DFT results

## fluorite-type Al2Au, +1.5% strain along the [001] axis, no transverse cell relaxation
PBEsol results
average nearest-neighbor distance: 2.611 Å
shortest Au–neighbor distance in the first coordination shell: 2.611 Å
first-shell Au bond distance (max.): 2.611 Å

## orthorhombic GaInO3 (space group Pnma), same cell size and shape as ScGaO3
PBE results
average nearest-neighbor distance: 2.004 Å
avg. NN distance at the In site (6 neighbors): 2.227 Å

## tetragonal AlTlSe2 (space group I4/mcm), same cell size and shape as TlGaSe2
LDA results
average nearest-neighbor distance: 2.595 Å
avg. NN distance at the Al site (4 neighbors): 2.408 Å

## Ga5AlAs6 (space group Cm), +1.6% uniaxial strain along [001], other dimensions held
PBEsol results
average nearest-neighbor distance: 2.470 Å
shortest As–neighbor distance in the first coordination shell: 2.467 Å
first-shell As bond distance (max.): 2.488 Å

## trigonal Mo3WS6Se2 (space group P3m1), +4.5% equibiaxial strain in (0001), other strain components zero
PBE+D3(BJ) results
average nearest-neighbor distance: 2.458 Å
shortest S–neighbor distance in the first coordination shell: 2.432 Å
first-shell S bond distance (max.): 2.448 Å

## tetragonal Ni2BaP2 (space group I4/mmm), +2% equibiaxial strain in (001), other strain components zero
PBE results
average nearest-neighbor distance: 2.508 Å
shortest Ba–neighbor distance in the first coordination shell: 3.452 Å
first-shell Ba bond distance (max.): 4.036 Å

## wurtzite AlN (space group P6_3mc), same cell size and shape as GaN
LDA results
average nearest-neighbor distance: 1.926 Å
avg. NN distance at the Al site (4 neighbors): 1.931 Å

## rhombohedral MnCl2 (space group R-3m), same cell size and shape as NiCl2
rev-vdW-DF2 results
average nearest-neighbor distance: 2.472 Å
avg. NN distance at the Mn site (6 neighbors): 2.472 Å

## LaYAl2O6 (space group I-42m), -4.5% uniaxial strain along [001], other dimensions held
PBEsol results
average nearest-neighbor distance: 1.950 Å
shortest Al–neighbor distance in the first coordination shell: 1.802 Å
first-shell Al bond distance (max.): 1.892 Å

## MnFe2 (space group Fmmm), +1.5% shear strain between [001] and [100]
PBE results
average nearest-neighbor distance: 2.426 Å
shortest Fe–neighbor distance in the first coordination shell: 2.426 Å
first-shell Fe bond distance (max.): 2.480 Å

## α-Si3N4, +2% equibiaxial strain in (0001), other strain components zero
PBE results
average nearest-neighbor distance: 1.759 Å
shortest N–neighbor distance in the first coordination shell: 1.752 Å
first-shell N bond distance (max.): 1.779 Å

## Te-I, at p = 1.5 GPa
PBE+D3(BJ) results
remark: doubtful
average nearest-neighbor distance: 2.939 Å
shortest Te–neighbor distance in the first coordination shell: 2.939 Å
first-shell Te bond distance (max.): 2.939 Å

## rhombohedral ZnNiLa2O6 (space group R-3), +3% strain along the [0001] axis, no transverse cell relaxation
PBEsol results
average nearest-neighbor distance: 2.012 Å
shortest Ni–neighbor distance in the first coordination shell: 1.893 Å
first-shell Ni bond distance (max.): 1.893 Å

## monoclinic WTi (space group P2_1/m), +1.5% equibiaxial strain in (001), other strain components zero
PBEsol results
average nearest-neighbor distance: 2.712 Å
shortest W–neighbor distance in the first coordination shell: 2.702 Å
first-shell W bond distance (max.): 3.282 Å

## rock salt ScS (space group Fm-3m), +1.5% equibiaxial strain in (110), other strain components zero
PBEsol results
average nearest-neighbor distance: 2.596 Å
shortest S–neighbor distance in the first coordination shell: 2.596 Å
first-shell S bond distance (max.): 2.615 Å

## monoclinic ordered In0.5Ga0.5As (space group Cm), +2.4% strain along the [100] axis, no transverse cell relaxation
PBE results
average nearest-neighbor distance: 2.560 Å
shortest As–neighbor distance in the first coordination shell: 2.506 Å
first-shell As bond distance (max.): 2.731 Å

## Pt2SnSe6, 2D sheet, +0.5% in-plane biaxial strain
PBEsol results
average nearest-neighbor distance: 2.523 Å
height difference Δz between the highest and lowest atoms: 2.995 Å
shortest Se–neighbor distance in the first coordination shell: 2.496 Å
first-shell Se bond distance (max.): 2.706 Å

## KLiNb2O6 (space group C2), +2.4% biaxial strain in the (001) plane, other dimensions held
r2SCAN results
average nearest-neighbor distance: 2.018 Å
shortest Nb–neighbor distance in the first coordination shell: 1.920 Å
first-shell Nb bond distance (max.): 2.152 Å

## rhombohedral ordered AlSe0.5S0.5 (space group R3m), same cell size and shape as Ga2SeS
PBE+D3(BJ) results
average nearest-neighbor distance: 2.392 Å
avg. NN distance at the Al site (4 neighbors): 2.433 Å

## Sn2GeSiO8 (space group Cmmm), -3% uniaxial strain along [010], other dimensions held
PBEsol results
average nearest-neighbor distance: 1.852 Å
shortest Si–neighbor distance in the first coordination shell: 1.780 Å
first-shell Si bond distance (max.): 1.828 Å

## defect chalcopyrite HgGa2Se4 (space group I-4), +2% biaxial strain in the (001) plane, other dimensions held
r2SCAN results
average nearest-neighbor distance: 2.475 Å
shortest Ga–neighbor distance in the first coordination shell: 2.436 Å
first-shell Ga bond distance (max.): 2.439 Å

## monoclinic Ta5Hf2N7 (space group C2/m), same cell size and shape as Hf2Ru5N7
PBE results
average nearest-neighbor distance: 2.156 Å
avg. NN distance at the Ta site (6 neighbors): 2.177 Å

## tetragonal BiLiTl2Cl6 (space group P4/mmm), same cell size and shape as Cs2LiBiCl6
PBEsol results
average nearest-neighbor distance: 2.783 Å
avg. NN distance at the Tl site (17 neighbors): 3.928 Å

## ZrWSe4, 2D sheet
PBE results
average nearest-neighbor distance: 2.592 Å
height difference Δz between the highest and lowest atoms: 3.498 Å
unit-cell parameter a: 3.471 Å
b-axis lattice constant: 6.115 Å
avg. NN distance at the Zr site (6 neighbors): 2.690 Å

## YSc4Al2N7 (space group I4mm), -2.4% biaxial strain in the (100) plane, other dimensions held
PBE results
average nearest-neighbor distance: 2.083 Å
shortest N–neighbor distance in the first coordination shell: 1.996 Å
first-shell N bond distance (max.): 2.372 Å

## rhombohedral MoAsF (space group R3m), +2.25% strain along the [1-100] axis, no transverse cell relaxation
PBE+D3(BJ) results
average nearest-neighbor distance: 2.305 Å
shortest As–neighbor distance in the first coordination shell: 2.532 Å
first-shell As bond distance (max.): 2.550 Å

## In3Al2GaSe6, sheet, +2.25% uniaxial strain along a shortest lattice vector, other dimensions held
PBE results
average nearest-neighbor distance: 2.580 Å
height difference Δz between the highest and lowest atoms: 5.103 Å
shortest Se–neighbor distance in the first coordination shell: 2.503 Å
first-shell Se bond distance (max.): 2.672 Å

## MgAg4Sn (space group F-43m), on the lattice of MgCu4Sn
PBE results
average nearest-neighbor distance: 2.647 Å
avg. NN distance at the Ag site (6 neighbors): 2.506 Å

## cubic AlAgTa6 (space group Pm-3), +1.5% equibiaxial strain in (001), other strain components zero
LDA results
average nearest-neighbor distance: 2.647 Å
shortest Al–neighbor distance in the first coordination shell: 2.870 Å
first-shell Al bond distance (max.): 2.899 Å

## rhombohedral VHf4N5 (space group R-3m), same cell size and shape as Ti4VN5
PBEsol results
average nearest-neighbor distance: 2.077 Å
avg. NN distance at the Hf site (6 neighbors): 2.114 Å

## orthorhombic Ru2SrPbO6 (space group Imm2), same cell size and shape as BaSrRu2O6
PBE results
average nearest-neighbor distance: 2.131 Å
avg. NN distance at the Pb site (12 neighbors): 2.846 Å

## ZnSnSb2 (space group I-42d), +1.6% uniaxial strain along [001], other dimensions held
PBEsol results
average nearest-neighbor distance: 2.691 Å
shortest Zn–neighbor distance in the first coordination shell: 2.641 Å
first-shell Zn bond distance (max.): 2.641 Å